Calculated properties

RbLaFe4As4 (P4/mmm) | r²SCAN | largest site-resolved magnetic moment 2.83 μ_B | magnetisation μ$_{0M}$ 0.00 T | magnitude of the spin polarisation of the Fermi-level density of states 0.00 % | FM stabilisation energy against the most favourable competing order -175 meV per magnetic atom
orthorhombic Sr$_{2}$Ni$_{2}$GeN (Immm, No. 71) | r2SCAN+rVV10 (remark: the magnetic order is undecided) | largest site-resolved magnetic moment 0.35 μ_B | magnetisation μ$_{0M}$ 0.11 T | magnitude of the spin polarisation of the Fermi-level density of states 47 % | FM stabilisation energy against the most favourable competing order 1 meV per magnetic atom
trigonal Zr$_{9}$C$_{2}$N$_{4}$ (P-3c1, No. 165) | r²SCAN | largest site-resolved magnetic moment 0.02 μ_B | magnetisation μ$_{0M}$ 0.03 T | magnitude of the spin polarisation of the Fermi-level density of states 12 %
triclinic Ca$_{16}$Cr$_{15}$NbO$_{48}$ (P-1, No. 2) | r2SCAN+U (remark: the magnetic order is undecided) | largest site-resolved magnetic moment 2.18 μ_B | magnetisation μ$_{0M}$ 0.10 T | FM stabilisation energy against the most favourable competing order -8 meV per magnetic atom
tetragonal Mn$_{3}$Ni$_{9}$Ga$_{3}$Al (P4/mmm, No. 123) | r²SCAN | largest site-resolved magnetic moment 3.63 μ_B | magnetisation μ$_{0M}$ 0.95 T | magnitude of the spin polarisation of the Fermi-level density of states 4 % | FM stabilisation energy against the most favourable competing order 25 meV per magnetic atom
rhombohedral Ca$_{2}$Ni$_{3}$Rh (R-3m, No. 166) | r2SCAN+rVV10 | largest site-resolved magnetic moment 0.13 μ_B | magnetisation μ$_{0M}$ 0.04 T | magnitude of the spin polarisation of the Fermi-level density of states 17 %
cubic La$_{8}$YCu$_{7}$O$_{24}$ (Pm-3m, No. 221) | r2SCAN+U | largest site-resolved magnetic moment 0.78 μ_B | magnetisation μ$_{0M}$ 0.04 T | magnitude of the spin polarisation of the Fermi-level density of states 21 %
tetragonal TiTa$_{2}$Nb$_{2}$ (I4/mmm, No. 139) | r²SCAN | largest site-resolved magnetic moment 0.85 μ_B | magnetisation μ$_{0M}$ 0.00 T | magnitude of the spin polarisation of the Fermi-level density of states 0.00 % | FM stabilisation energy against the most favourable competing order -32 meV per magnetic atom
triclinic Ca$_{12}$V$_{7}$WO$_{32}$ (P1, No. 1) | PBE0 | largest site-resolved magnetic moment 0.69 μ_B | magnetisation μ$_{0M}$ 0.02 T
tetragonal Nb$_{8}$FeRh$_{23}$ (P4/mmm, No. 123) | r²SCAN | largest site-resolved magnetic moment 2.86 μ_B | magnetisation μ$_{0M}$ 0.00 T | magnitude of the spin polarisation of the Fermi-level density of states 0.00 % | FM stabilisation energy against the most favourable competing order -4 meV per magnetic atom
orthorhombic Ti$_{3}$Al$_{5}$ (Cmmm, No. 65) | r²SCAN (remark: the magnetic order is undecided) | largest site-resolved magnetic moment 0.46 μ_B | magnetisation μ$_{0M}$ 0.07 T | magnitude of the spin polarisation of the Fermi-level density of states 29 % | FM stabilisation energy against the most favourable competing order 6 meV per magnetic atom
tetragonal TiCo$_{4}$Al$_{3}$ (I4/mmm, No. 139) | r²SCAN | largest site-resolved magnetic moment 0.85 μ_B | magnetisation μ$_{0M}$ 0.00 T | magnitude of the spin polarisation of the Fermi-level density of states 0.00 % | FM stabilisation energy against the most favourable competing order -33 meV per magnetic atom
tetragonal Sr$_{8}$BeMn$_{3}$Ge$_{8}$O$_{4}$S$_{24}$ (I-4, No. 82) | r²SCAN (remark: the magnetic order is undecided) | largest site-resolved magnetic moment 4.18 μ_B | magnetisation μ$_{0M}$ 0.05 T | FM stabilisation energy against the most favourable competing order -9 meV per magnetic atom
monoclinic Ba$_{5}$Ru$_{2}$O$_{9}$(O$_{2}$) (C2/c, No. 15) | r²SCAN | largest site-resolved magnetic moment 1.42 μ_B | magnetisation μ$_{0M}$ 0.00 T | FM stabilisation energy against the most favourable competing order -36 meV per magnetic atom
rhombohedral VMoO$_{2}$ (R-3m, No. 166) | r²SCAN | largest site-resolved magnetic moment 1.95 μ_B | magnetisation μ$_{0M}$ 0.00 T | magnitude of the spin polarisation of the Fermi-level density of states 0.00 %
Ni3Pt2 (P-1) | r²SCAN | largest site-resolved magnetic moment 0.95 μ_B | magnetisation μ$_{0M}$ 0.59 T | magnitude of the spin polarisation of the Fermi-level density of states 66 % | FM stabilisation energy against the most favourable competing order 29 meV per magnetic atom